With r2SCAN+rVV10, we obtain for a surface O atom (bonded to H and Zr; 0.4 Å above the adsorbate-free surface's top heavy atom) beside intact adsorbed SiMe3(OMe) on hydroxylated m-ZrO₂(1̄11) at a bridging OH coverage of 4.5 nm⁻² (adsorbate coverage of 0.75 per nm²) (remark: a bond of the surface opens) a r(O-H) of 0.96 Å and a r(O-Zr) of 2.04 Å.
With r2SCAN+rVV10, we obtain for a surface O atom (bonded to H and Si, and to Al of the adsorbate; 0.5 Å below the adsorbate-free surface's top heavy atom) beside the adsorbed product of the step O-H* + O-AlBr2* → (O)2AlBr* + HBr (earlier: AlBr3 monomer binds at O-H and loses Br as HBr) on amorphous SiO₂ with a surface OH density of 4.1 nm⁻² (adsorbate coverage of 0.69 per nm²) (remark: one small patch, and a learned potential made the glass; the surface is metastable, as it has a lower form; the product may have lower forms) a r(O-H) of 0.97 Å, a r(O-Si) of 1.72 Å and an interatomic distance of the O-Al bond (substrate to adsorbate) of 1.98 Å.